a bilayer of PtSSe (S-Pt-Se from the bottom) on PtSSe (Se-Pt-S from the bottom) sliding from AcB CbA to AcB AcB stacking, sites lettered from the bottom, anions in capitals by optB86b-vdW (remark: not checked against measurements; sensitive to the choice of valence shells) → interlayer binding energy (in AcB AcB stacking) 28.65 meV/Å², sliding barrier (out of AcB AcB stacking) 85.90 meV per unit cell, sliding barrier per area (out of AcB AcB stacking) 7.549 meV/Å², sliding barrier (out of AcB CbA stacking) 5.11 meV per unit cell, peak interlayer shear stress (out of AcB AcB stacking) 1658 MPa
a-In–Ga–Zn–O with cation ratio In:Ga:Zn = 1:1:4, O atom (bonded to 1 In, 1 Ga and 1 Zn; to 1 In, 1 Ga and 2 Zn without the defect; 2.86 Å from the defect) at an O vacancy holding one H (charge +1; as H on metal; the missing O was bonded to 1 In and 2 Zn; nearest metals Zn at 1.7 Å, Zn at 1.7 Å, Zn at 2.8 Å, In at 3.0 Å and In at 3.3 Å) by LAK on r2SCAN geometries (remark: such values missed their lab check; a learned potential made the glass; includes a lasting rearrangement of the glass) → ¹⁷O quadrupolar coupling constant C_Q 3.29 MHz
single-atom Ir on monolayer h-BN by PBEsol (remark: the same calculation in r2SCAN+rVV10 missed its lab check on metal adatoms; functionals disagree on its spin) → atomic adsorption energy with respect to the isolated atom (negative means binding) -1.632 eV
monoclinic zirconium oxide, Os_Zr, charge +3, spin 1/2, about C1 symmetry, nucleus: O with 1 Os at 2.11 Å, 3 Zr at 2.22 to 2.35 Å and 2 O at 2.34 to 2.39 Å, 2.11 Å from the atom with the most spin by r2SCAN on HSE06 geometries → eQV_zz/h at the ¹⁷O nucleus -6.08 MHz, Voronoi spin population of the atom 0.002 electrons
gas-phase dissociative ionization e⁻ + BH(iPr)2 → B(iPr)2 + H⁺ + 2 e⁻ by PBE0-D3(BJ)//ωB97X-D3(BJ) (remark: not checked against measurements) → thermodynamic energy threshold E_thr at 0 K 17.87 eV
amorphous In-Zn oxide (In:Zn = 1:5), O atom (bonded to 1 In and 3 Zn; to 2 In and 3 Zn without the defect; 2.86 Å from the defect) at an O vacancy holding one H (charge -1; as H on metal; the missing O was bonded to 4 Zn; nearest metals Zn at 1.7 Å, Zn at 1.8 Å, Zn at 1.9 Å, Zn at 2.1 Å and Zn at 3.2 Å) by r²SCAN (remark: such values missed their lab check; a learned potential made the glass; it may ionize in a larger cell; metals trap two of the electrons, and in HSE06 such forms are almost never as stable as charge +1) → ¹⁷O quadrupolar coupling constant C_Q -2.08 MHz, asymmetry parameter of the nuclear quadrupole interaction 0.89
excess Ge atom in non-crystalline Ru46W28N26, largest interstitial voids as initial sites, relaxed, arithmetic mean over sites by RPBE on r2SCAN geometries (remark: not checked against measurements; a learned potential made the glass; an estimate, as the glass settled further at some sites) → E_sol vs. bulk Ge 0.31 eV
clean 2×1-reconstructed Si(001) surface, band of the wag of GeH2 bonded to Ge (one mode per cell) at the reacting site after the step Ge2H6(g) → Ge2H5* + H* (at neighbouring atoms of two dimers in one row (bare Si and bare Ge)), 2.4 nm² surface cell by rev-vdW-DF2 (remark: the product may have lower forms) → harmonic vibrational frequency 465 cm⁻¹
Mo3Si in Pm-3n, La on Si's site by PBEsol on r2SCAN geometries (remark: not checked against measurements) → solution energy of La relative to bulk La and bulk Si 6.33 eV
wurtzite aluminum nitride in P63mc, Sc_Al–N_i, 0 charge state, S = 1/2, symmetry close to Cs by DD-PBE0 on HSE06 geometries → net spin magnetization summed over all Al sites 0.09 electrons, net spin magnetization summed over all N sites 0.93 electrons, net spin magnetization summed over all Sc sites -0.01 electrons
bare Ta(110), O atom (bonded to 3 Ta of the surface) of reacted CO2 (split into CO (on Ta) and O (on Ta)), coverage 0.81 per nm² by r2SCAN+rVV10 (remark: other products may be lower) → shortest O–Ta bond length to the surface 2.04 Å, d_max(O–Ta) to the surface 2.09 Å, perpendicular height above the outermost heavy atom of the adsorbate-free substrate 1.2 Å
Ge(001)-(2×1):H surface, apart from the reacting sites, reaction SiCl3* + H* → SiCl2* + HCl(g) (elimination from an adsorbed fragment; the group's Cl leaves with the other site's H, and its Si atom bonds to that site) at neighbouring atoms of two dimers in one row (Ge-SiCl3 and Ge-H), 2.56 nm² supercell by HSE06-D3(BJ)//r2SCAN+rVV10 with a ωB97M-V cluster correction (remark: not checked against measurements) → ΔE to the non-interacting products (reaction energy) 2.08 eV, E_rxn, adsorbed final state, no desorption 1.78 eV, desorption energy E_des (gaseous product) 0.30 eV
cubic BAs in F-43m, Ni on B's site, in its lowest form at each charge by DD-r2SCAN (remark: not checked against measurements) → relaxation volume of the defect with charge -2, electron chemical potential at the VBM 10.3 Å3, relaxation volume of the defect with charge -2, electron chemical potential at the CBM 12.3 Å3, sensitivity of the defect formation energy to biaxial tensile strain in the (001) plane, charge state -2, electron chemical potential at the VBM -143 meV/%, strain derivative of the defect formation energy for uniaxial stress along [110] (tensile strain positive), charge state -2, EF at the VBM, minimum over defect orientations -94 meV/%, max. dE_f/dε over orientations (uniaxial stress ∥ [110], tensile ε > 0, q = -2, EF = E_VBM) -46 meV/%
N2 as a molecular interstitial in an amorphous oxide with cation composition In:Ga = 1:2, void-adjacent site average by DD-PBE0 (remark: a learned potential made the glass; not checked against measurements; a lower hop is often missed; one hop doesn't show how mobile it is) → lowest single-hop migration barrier of N2 in charge state 0 1.72 eV
GaMe3 adsorbed on α-cristobalite SiO2(101) with 4.9 OCH3 per nm², coverage 0.61 × 10¹⁴ cm⁻², molecular state by ωB97M-V//r2SCAN+rVV10 (remark: not checked against measurements; at best metastable, as a reacted form is lower in r2SCAN+rVV10) → adsorption energy (negative if bound) -0.77 eV
α-Al2O3 in R-3c, Ca on Al's site next to Si on Al's site, charge +2, spin 1, about C1 symmetry, nucleus: Ca with 6 O at 2.07 to 2.35 Å, part of the defect, 4.13 Å from the atom with the most spin by r2SCAN on HSE06 geometries → eQV_zz/h for ⁴³Ca 3.98 MHz, Voronoi spin population of the atom 0.029 electrons
Dy2O3 in Ia-3, vanadium (V, which isn't a vacancy) on Dy's site, on the 24d site with 6 O neighbours at a mean 2.28 Å by r2SCAN with HSE06 band edges (remark: less sure for a partly filled d or f shell; the host's gap may be too narrow; this method missed its lab check) → (2+/+) charge transition level above the VBM 2.27 eV, (2+/+) charge transition level below the CBM 3.18 eV, (+/0) charge transition level above the VBM 2.94 eV, (+/0) charge transition level below the CBM 2.52 eV, (0/-) charge transition level above the VBM 4.38 eV, (0/-) charge transition level below the CBM 1.08 eV
4H-silicon carbide, Ga_Si–Si_C, 4H polytype, charge 0, Cs symmetry, local vibrational mode: the highest of 2, in a phonon gap by r²SCAN → kinetic energy distribution (KED) fraction for the Si atom in the defect 0.45, E_kin(atom)/E_kin(mode) for Si at 2.15 Å from the defect's Si (higher ratio of 2 such atoms) 0.22, kinetic energy distribution (KED) fraction of the mode for Si at 2.15 Å from the defect Si (lower-share atom of 2) 0.19, polar angle θ of the displacement relative to c (defect Si) 28 degrees
reactant complex of the gas-phase protolysis Co(tmeda)Cl2 + (CH3)3CNH2 → Co((CH3)3CNH)(tmeda)Cl + HCl, quartet; tmeda: tetramethylethylenediamine by ωB97X-D3(BJ) → separation of the hydrogen and chlorine atoms between which the reaction forms a bond 2.49 Å, MBO(H–Cl) for the bond formed during the reaction 0.06
a-In–Ga–Zn–O with cation ratio In:Ga:Zn = 5:1:3, O atom (bonded to 3 In and 1 Zn at 1.99 to 2.35 Å), pristine, quenched model 6 by HSE06 on r2SCAN geometries (remark: such values missed their lab check; a learned potential made the glass) → ¹⁷O quadrupolar coupling constant C_Q 3.10 MHz
amorphous In-Ga-O with In:Ga = 1:5, Ga atom (neighbours O at 1.84, 1.85, 1.90 and 2.28 Å; H at 1.59 Å; nearest metal Ga at 2.99 Å; 1.59 Å from the defect) at an O vacancy holding one H (charge +1; as H on metal; the missing O was bonded to 3 Ga; nearest metals Ga at 1.8 Å, Ga at 2.0 Å, Ga at 2.1 Å, Ga at 3.1 Å and Ga at 3.6 Å) by HSE06 on r2SCAN geometries (remark: such values missed their lab check; a learned potential made the glass) → ⁷¹Ga QCC (C_Q) 7.3 MHz, asymmetry parameter of the nuclear quadrupole interaction 0.74
reaction Rh(C2H4)2(acac)* → Rh(CH3C(O)CHC(CH2)O)(C2H4)2* + H* on Rh(111) precovered with 15.9 Si per nm², 1.57 nm² cell, acac: acetylacetonate by r2SCAN+rVV10//rev-vdW-DF2 (remark: the same calculation in rev-vdW-DF2 missed its lab check on clean surfaces' barriers; the slab's lower magnetic state isn't used) → activation energy (Ea) relative to the adsorbed reactant state 1.85 eV, reverse reaction barrier with respect to separately adsorbed products 3.71 eV, energy of the activated complex relative to the reactant in the gas phase 0.80 eV
cubic BN (F-43m) containing 1.3×10²¹ cm⁻³ substitutional Si on N sites (1.56% site fraction), neutral impurities periodically arranged on sites of 3m symmetry, undoped crystal's r2SCAN cell dimensions, no spin-orbit interaction by TASK on r2SCAN geometries (remark: not checked against measurements; another form is close in energy, and other methods may prefer it) → computed mean energy of the lowest minority-spin Si p level in the gap (above the valence band edge) 1.80 eV, computed bottom of the lowest minority-spin Si p level in the gap (above the valence band edge) 1.61 eV, computed top of the lowest minority-spin Si p level in the gap (above the valence band edge) 2.04 eV, filling of the lowest minority-spin Si p level in the gap 100 %, share on Si of the lowest minority-spin Si p level in the gap 27 %
an O vacancy with added N near the interface of amorphous HfO2 on amorphous In2O3, 0.0 Å into the amorphous HfO2 from interface 1 by r²SCAN (remark: one site in one model; the defect moves or rebonds away from this site; includes a wider rearrangement of the stack; its depth differs with its charge; the same calculation in HSE06 missed its lab check) → thermodynamic charge-state transition energy (+5/+4) measured from the valence band top of amorphous In2O3 0.49 eV
gas-phase ligand exchange between In(CH3)F2 and Al(CH3)3 to form In(CH3)2F and Al(CH3)2F by ωB97X-D3(BJ) → molar reaction entropy ΔrS at T = 298 K and p = 1 bar 6.0 J/(mol K), ZPE contribution to the enthalpy of reaction 2.8 kJ/mol
Al3Sc (scandium trialuminide) in Pm-3m, L1_2 structure, at 8 GPa hydrostatic pressure, uniaxial tension along [111], other stresses relaxed, stress and strain measured from the pressurized state by r²SCAN → true tensile stress at 30% strain 24.6 GPa, true tensile stress at 32.5% strain 24.4 GPa, true tensile stress at 35% strain 24.0 GPa
a-In–Ga–Zn–O with cation ratio In:Ga:Zn = 5:1:6, O atom (bonded to 2 In and 1 Zn; 3.12 Å from the defect) at an O vacancy holding one H (charge -1; as H on metal; the missing O was bonded to 2 In and 1 Ga; nearest metals Ga at 1.6 Å, In at 1.7 Å, In at 2.4 Å, Zn at 3.3 Å and Zn at 3.7 Å) by HSE06 on r2SCAN geometries (remark: such values missed their lab check; a learned potential made the glass; it may ionize in a larger cell; metals trap two of the electrons, and in HSE06 such forms are almost never as stable as charge +1) → ¹⁷O quadrupolar coupling constant C_Q 6.31 MHz
amorphous Ga-Zn oxide (Ga:Zn = 1:2), Ga atom (bonded to 4 O at 1.84 to 1.86 Å), defect-free, quenched sample 4 by HSE06 on r2SCAN geometries (remark: such values missed their lab check; a learned potential made the glass) → ⁷¹Ga QCC (C_Q) 10.6 MHz
wurtzite gallium(III) nitride, Zn_Ga–Vac_Ga, charge -1, spin 3/2, about C1 symmetry, nucleus: Ga with 4 N at 1.90 to 1.96 Å, 1.9 Å from the atom with the most spin by DD-PBE0 on HSE06 geometries → ⁶⁹Ga nuclear quadrupole coupling eQV_zz/h -11.5 MHz, Voronoi spin population of the atom -0.001 electrons
a-In–Ga–Zn–O with cation ratio In:Ga:Zn = 1:3:6, O atom (bonded to 2 Ga and 1 Zn; 2.61 Å from the defect) at an O vacancy (charge +2; the missing O was bonded to 2 Ga and 1 Zn; nearest metals Ga at 2.0 Å, Zn at 2.5 Å, Zn at 3.1 Å, Ga at 3.2 Å and Zn at 3.4 Å) by LAK on r2SCAN geometries (remark: such values missed their lab check; a learned potential made the glass; includes a lasting rearrangement of the glass) → ¹⁷O quadrupolar coupling constant C_Q 4.68 MHz
Ag monomer on Mo(211) by transition-state theory on RPBE with r2SCAN+rVV10's prefactor (remark: the same calculation in r2SCAN+rVV10 missed its lab check on barriers; only a scale, as the barrier is under 3 kT) → per-path rate constant for hopping in the lowest-barrier direction at 400 °C 6.1e+10 s⁻¹
O-deficient orthorhombic Pca2_1 Hf0.25Zr0.75O2 with uncompensated vacancies on 3.12% of the O sites, zero stress, single Zr24Hf8O62 SQS, homogeneous polarization switching via Pbcm, O ions crossing the cation planes by r²SCAN (remark: not checked against measurements; a harder search found a lower structure) → ferroelectric switching barrier 136.9 meV per formula unit, ΔE between final and initial polarization states, E_final − E_initial, with dopants kept on their original sites 3.7 meV per formula unit